Calculated properties

[r2SCAN+U] MnP3O9 (P-1): magnetic moment = 0.00 μ_B/atom
[DFT-r2SCAN] Ag₃V₂Sb₄ (P6₃/mmc): magnetic moment = 0.00 μ_B/atom
[DFT-r2SCAN] Al₃PtTi₂ (Cmmm): magnetic moment = 0.00 μ_B/atom
[DFT-r2SCAN] Ce2MgGe2 (P4/mbm): magnetic moment = 0.00 μ_B/atom
[DFT-r2SCAN] Ga₂InTi₅ (I4/mcm): magnetic moment = 0.00 μ_B/atom
[r2SCAN+rVV10] YGdPBr₂ (P3m1): magnetic moment = 0.00 μ_B/atom
[DFT-r2SCAN] GaMn₄Ti₃ (P4/mmm): magnetic moment = 0.00 μ_B/atom
[DFT-r2SCAN] Fe2CoRh9 (P4/mmm): magnetic moment = 0.00 μ_B/atom
[DFT-r2SCAN] V3Ni6Ga (P21/m): magnetic moment = 0.00 μ_B/atom
[r2SCAN+U] Ca5VO6 (C2/m): magnetic moment = 0.00 μ_B/atom
[DFT-r2SCAN] Hf3Ti2Al3 (P63/mcm): magnetic moment = 0.00 μ_B/atom
[DFT-r2SCAN] Mn3P2 (P-4m2): magnetic moment = 0.00 μ_B/atom
[DFT-r2SCAN] Sn₃Ru₄Nb (I4/mmm): magnetic moment = 0.11 μ_B/atom
[r2SCAN+rVV10] CuV4Te8 (F-43m): magnetic moment = 0.53 μ_B/atom
[r2SCAN+U] YMnF5 (C2/c): magnetic moment = 0.00 μ_B/atom
[r2SCAN+rVV10] NpRbCl₅ (C2/c): magnetic moment = 0.00 μ_B/atom
[r2SCAN+U+rVV10] VAgK₂Cl₆ (I4/m): magnetic moment = 0.00 μ_B/atom
[r2SCAN+rVV10] Bi₂Mn₂Ba (I4/mmm): magnetic moment = 0.00 μ_B/atom
[DFT-r2SCAN] Cu₄ZrSc₃ (P4/mmm): magnetic moment = 0.09 μ_B/atom
[r2SCAN+rVV10] Ru₂RbCsS₄ (Cm): magnetic moment = 0.00 μ_B/atom
[r2SCAN+U] Bi2NiPtO8 (P2/m): magnetic moment = 0.00 μ_B/atom
[DFT-r2SCAN] Nb2Mn3Ni (R-3m): magnetic moment = 0.00 μ_B/atom
[DFT-r2SCAN] Rb2Pu3TiO12 (R-3m): magnetic moment = 0.00 μ_B/atom
[DFT-r2SCAN] VTiBa₂S₆ (P3̄m1): magnetic moment = 0.00 μ_B/atom
[r2SCAN+U] Ni₃Sb₄O₆F₆ (I4̄3m): magnetic moment = 0.00 μ_B/atom
[DFT-r2SCAN] IrPdSrO₆ (P3̄1c): magnetic moment = 0.00 μ_B/atom
[r2SCAN+U] Pt₂NiCuO₆ (Cmmm): magnetic moment = 0.00 μ_B/atom
[r2SCAN+U+rVV10] CrCo₅O₁₂ (P1̄): magnetic moment = 0.00 μ_B/atom
[r2SCAN+U] La3Al2VO9 (C2/m): magnetic moment = 0.00 μ_B/atom
[r2SCAN+rVV10] PtBa₃As (P2₁/c): magnetic moment = 0.13 μ_B/atom
[r2SCAN+U] UMnPb₂O₆ (C2/m): magnetic moment = 0.50 μ_B/atom
[r2SCAN+U+rVV10] MoLi₂RbBr₈ (P1̄): magnetic moment = 0.08 μ_B/atom